Simulation summary

## cotunnite (Cl2Pb) (space group No. 62)
r²SCAN shifted to the HSE06 gap with spin–orbit coupling results
refractive index n along [100] at λ = 589 nm: 2.34
refractive index at 589 nm for light polarized along b: 2.42
c-axis refractive index at 589 nm: 2.34
experimental value: refractive index 2.199 (298 K), refractive index 2.217 (293 K)

## Fe3Si (space group No. 221)
r²SCAN results
mean Fe Bader volume: 10.9 Å³
mean Si Bader volume: 13.8 Å³

## BiCl6CsPb (space group No. 149)
r²SCAN+rVV10 results
cell volume per atom: 37.3 A^3/atom

## In5Nb2 (space group No. 127)
r²SCAN results
elastic stiffness C11: 170 GPa
elastic stiffness C12: 60.9 GPa
elastic stiffness C13: 52.9 GPa
elastic stiffness C33: 234 GPa
elastic stiffness C44: 58.6 GPa
elastic stiffness C66: 60.1 GPa

## B2GdK3O6 (space group No. 58)
HSE results
theoretical VBM–CBM gap: 4.81 eV

## CrMnRuSn (space group No. 216)
r²SCAN results
magnetic moment at the Cr site: -3.12 μ_B
magnetic moment at the Mn site: 3.87 μ_B
magnetic moment at the Ru site: 0.37 μ_B
magnetic moment at the Sn site: 0.04 μ_B

## SrCPH6I3 (space group No. 6)
r²SCAN results
cell volume per atom: 23.1 A^3/atom

## Al3Pd2 (space group No. 139)
r²SCAN results
Re(ε) at 633 nm: 0.58
imaginary part of the dielectric function at 633 nm: 22

## AsLaNiRhSn (space group No. 129)
r²SCAN results
elastic shear modulus: 40.0 GPa
elastic modulus: 107 GPa
Poisson ratio (ν): 0.34
ρ: 8.43 g/cc
bulk modulus B: 115 GPa
universal elastic anisotropy index: 1.3

## Sr2Au3P (space group Pmm2)
r²SCAN results
electronic DOS at the Fermi energy: 0.29 per eV per atom

## turquoise (CuAl6(PO4)4(OH)8·4H2O)
r²SCAN+U results
cell volume per atom: 8.3 A^3/atom

## IrLaSi3 (space group No. 107)
r²SCAN results
V_zz at the La nucleus: 3.10 ×10²¹ V/m²
La quadrupolar asymmetry parameter η_Q: 0.00
La quadrupolar coupling constant C_Q (absolute value): 15.5 MHz
La NQR frequency ν_NQR (highest line): 3.31 MHz

## HgRb2Te (space group No. 225)
HSE results
theoretical minimum direct band gap: 2.63 eV
theoretical SOC-corrected band gap: 2.28 eV
theoretical direct gap E_g,dir with spin-orbit coupling included: 2.28 eV

## CoF6LiRu (space group No. 163)
r²SCAN+U results
V_zz at the Li nucleus: -0.055 ×10²¹ V/m²
Li quadrupolar asymmetry parameter η_Q: 0.00
Li quadrupolar coupling constant C_Q (absolute value): 0.053 MHz
Li NQR frequency ν_NQR (highest line): 0.027 MHz
V_zz at the Co nucleus: 9.95 ×10²¹ V/m²
Co quadrupolar asymmetry parameter η_Q: 0.00

## NpI2Cl3 (space group Imm2)
r²SCAN+rVV10 results
m*_DOS (electrons): 7.4 m_e
effective conduction band density of states (300 K): 5e+20 cm^-3
ΔE to next CB (same spin): 0.10 eV
hole mass: 2.1 m_e
effective hole mass for density of states calculations: 8.2 m_e
hole effective density of states (Nv) at 300 K: 5.9e+20 cm^-3

## Fr2NaDyI6 (space group Fm-3m)
r²SCAN+rVV10 results
splitting of the top two valence bands: 0.00 eV

## Ba2GaPt2Sn3 (space group No. 8)
r²SCAN results
elastic stiffness C44: 49.0 GPa
elastic stiffness C55: 20.4 GPa
elastic stiffness C66: 15.4 GPa
elastic stiffness C15: 2.9 GPa
elastic stiffness C25: -1.4 GPa
elastic stiffness C35: 0.2 GPa

## In12La4Pt (space group No. 229)
r²SCAN results
L* (CIELAB colour): 86
a*: 0.00
b*: 4
C* (CIELAB color): 4

## In4Ir4Sr3 (space group No. 217)
r²SCAN results
mean Sr Bader volume: 20.9 Å³
mean Ir Bader volume: 25.6 Å³
mean In Bader volume: 26.5 Å³

## Na2HPO3·5H2O (space group Pmn21)
r²SCAN+rVV10 results
average Bader charge of Na: 0.89 e
average Bader charge of H: 0.51 e
average Bader charge of P: 3.66 e
average Bader charge of O: -1.38 e

## Mn3O8Pa2 (space group No. 12)
r²SCAN+U results
magnetization M: 0.00 μ_B/atom

## HfSnTi (space group No. 189)
r²SCAN results
spectral width of the indefinite-permittivity range: 0.00 eV
mean imaginary dielectric constant ε₂ due to interband transitions at wavelengths of 800 to 2500 nm: 34

## Al2OTi3 (space group No. 213)
r²SCAN results
V_zz at the Ti nucleus: -3.92 ×10²¹ V/m²
Ti quadrupolar asymmetry parameter η_Q: 0.86
Ti quadrupolar coupling constant C_Q (absolute value): 23.4 MHz
Ti NQR frequency ν_NQR (highest line): 4.62 MHz
V_zz at the Al nucleus: -1.31 ×10²¹ V/m²
Al quadrupolar asymmetry parameter η_Q: 0.00

## BiCeF2Se2 (space group No. 166)
r²SCAN results
spontaneous magnetization: 0.081 T

## BaLaF5 (space group P4/mmm)
HSE results
theoretical minimum direct band gap: 8.09 eV
theoretical SOC-corrected band gap: 8.07 eV

## Ba3N3W (space group No. 176)
r²SCAN+rVV10 results
cell volume per atom: 24.1 A^3/atom

## AsBrCl2Sr3 (space group No. 123)
r²SCAN+rVV10 shifted to the HSE06 gap results
ordinary refractive index at 589 nm: 2.25
c-axis refractive index at 589 nm: 2.19

## Cs2GaMnS4 (space group No. 70)
r²SCAN+rVV10 results
effective electron mass in the c direction: 1.1 m_e
electron effective mass along a: 1.4 m_e
electron effective mass m_e* along the b direction: 2.1 m_e

## CaYNi4In2 (space group Pmm2)
r²SCAN results
elastic stiffness C11: 152 GPa
elastic stiffness C12: 66.7 GPa
elastic stiffness C13: 67.0 GPa
elastic stiffness C22: 156 GPa
elastic stiffness C23: 32.0 GPa
elastic stiffness C33: 143 GPa

## V2CoGa (space group P4/mmm)
r²SCAN results
absorptive part of the interband relative permittivity at 3 eV: 16
absorptive part of the interband relative permittivity at 5 eV: 9.3

## CuInPtZr (space group No. 216)
r²SCAN results
nearest-neighbour bond length d(Pt–In): 2.82 angstrom
nearest-neighbour bond length d(Zr–Cu): 2.82 angstrom

## MnPt3Te8 (space group No. 166)
r²SCAN+rVV10 results
theoretical SOC-corrected band gap: 0.00 eV